Ta2Bi2SrO9 in Cmc2_1 by r²SCAN+rVV10 shifted to the HSE06 gap -> n_∞ 2.07, optical dielectric constant 4.28, index of refraction at 589 nm 2.13, optical anisotropy Δn in the long-wavelength limit 0.033, birefringence at 589 nm 0.035, ν_d 23; vs experimental value: electronic permittivity = 5.3; Ta2Bi2SrO9 (Cmc21): refractive index = 2.25 (film, at 1064 nm)
AmAl2Si2O8 in P-3c1 by r²SCAN shifted to the HSE06 gap -> n_∞ 1.64, optical dielectric constant 2.68, index of refraction at 589 nm 1.67, optical anisotropy Δn in the long-wavelength limit 0.005, birefringence at 589 nm 0.002, absorption threshold for vertical transitions at α = 1 μm⁻¹ 3.67 eV
PtCrTaO6 in P42nm by r²SCAN+U shifted to the HSE06 gap -> n_∞ 2.41, optical dielectric constant 5.82, index of refraction at 589 nm 2.52, optical anisotropy Δn in the long-wavelength limit 0.150, birefringence at 589 nm 0.166, absorption threshold for vertical transitions at α = 1 μm⁻¹ 3.20 eV
C14H16N2NiO6 in P2_1/c by r²SCAN+rVV10 shifted to the HSE06 gap -> n_∞ 1.74, optical dielectric constant 3.02, index of refraction at 589 nm 1.77, optical anisotropy Δn in the long-wavelength limit 0.236, birefringence at 589 nm 0.257, ν_d 34
Bi2O3 in Pm by r²SCAN shifted to the HSE06 gap -> n_∞ 2.38, optical dielectric constant 5.65, index of refraction at 589 nm 2.51, optical anisotropy Δn in the long-wavelength limit 0.167, birefringence at 589 nm 0.214, ν_d 14; vs experimental value: Bi2O3 (cubic): refractive index = 2.42 (at 589 nm)
Pt2BaS4 in P2_1/m by r²SCAN shifted to the HSE06 gap -> n_∞ 2.82, optical dielectric constant 7.98, index of refraction at 589 nm 3.19, optical anisotropy Δn in the long-wavelength limit 0.225, birefringence at 589 nm 0.446, absorption threshold for vertical transitions at α = 1 μm⁻¹ 2.31 eV
BiAg2CsCl6 in R3 by r²SCAN+rVV10 shifted to the HSE06 gap -> n_∞ 1.94, optical dielectric constant 3.77, index of refraction at 589 nm 2.00, optical anisotropy Δn in the long-wavelength limit 0.007, birefringence at 589 nm 0.010, ν_d 22
PdKCl3 in C2/m by r²SCAN+rVV10 shifted to the HSE06 gap -> n_∞ 1.79, optical dielectric constant 3.19, index of refraction at 589 nm 1.84, optical anisotropy Δn in the long-wavelength limit 0.332, birefringence at 589 nm 0.386, ν_d 20
RbSrCrO4 in P21/m by r²SCAN+U shifted to the HSE06 gap -> n_∞ 1.76, optical dielectric constant 3.10, index of refraction at 589 nm 1.80, optical anisotropy Δn in the long-wavelength limit 0.049, birefringence at 589 nm 0.046, absorption threshold for vertical transitions at α = 1 μm⁻¹ 2.54 eV
C2H6Te2 in C2/c by r²SCAN+rVV10 shifted to the HSE06 gap -> n_∞ 2.31, optical dielectric constant 5.33, index of refraction at 589 nm 3.01, optical anisotropy Δn in the long-wavelength limit 0.746, birefringence at 589 nm 2.094, absorption threshold for vertical transitions at α = 1 μm⁻¹ 2.11 eV
MgLa6Ge2S14 in P3 by r²SCAN shifted to the HSE06 gap -> n_∞ 2.50, optical dielectric constant 6.23, index of refraction at 589 nm 2.64, optical anisotropy Δn in the long-wavelength limit 0.001, birefringence at 589 nm 0.001, ν_d 13
C13H14CuN4O2S in P-1 by r²SCAN+rVV10 shifted to the HSE06 gap -> n_∞ 1.99, optical dielectric constant 3.94, index of refraction at 589 nm 2.17, optical anisotropy Δn in the long-wavelength limit 0.694, birefringence at 589 nm 0.930, absorption threshold for vertical transitions at α = 1 μm⁻¹ 2.39 eV
Nb2Ca4O9 in P2_1/c by r²SCAN shifted to the HSE06 gap -> n_∞ 2.04, optical dielectric constant 4.16, index of refraction at 589 nm 2.09, optical anisotropy Δn in the long-wavelength limit 0.034, birefringence at 589 nm 0.038, ν_d 29
InTl2KBr4 in P2/m by r²SCAN+rVV10 shifted to the HSE06 gap -> n_∞ 2.12, optical dielectric constant 4.51, index of refraction at 589 nm 2.28, optical anisotropy Δn in the long-wavelength limit 0.005, birefringence at 589 nm 0.011, absorption threshold for vertical transitions at α = 1 μm⁻¹ 2.41 eV
Ti2CuO5 in C2/c by r²SCAN shifted to the HSE06 gap -> n_∞ 2.25, optical dielectric constant 5.05, index of refraction at 589 nm 2.32, optical anisotropy Δn in the long-wavelength limit 0.057, birefringence at 589 nm 0.067, ν_d 22
Ca6MnO8 in Fm-3m by r²SCAN+U shifted to the HSE06 gap -> n_∞ 1.90, optical dielectric constant 3.60, index of refraction at 589 nm 1.95, ν_d 23, absorption threshold for vertical transitions at α = 1 μm⁻¹ 4.08 eV, theoretical absorption onset relative to the band gap 0.30 eV